Formula	Space group	Functional	Result
Cu3BiS4	I-42m	DFT-r2SCAN	lattice constant a 5.470 Å; lattice constant c 10.80 Å; density 5.424 g/cm³; mean distance to the nearest neighbour 2.321 Å; mean distance from Cu to its 4 nearest neighbours 2.284 Å
La<sub>2</sub>HfZrO<sub>7</sub> (lanthanum hafnium zirconium oxide)	Cm, monoclinic	DFT-PBEsol	static dielectric constant 12